First-principles data

## BaSrMg2 (P4/mmm)
HSEsol results
cell volume per atom: 38 Å³ per atom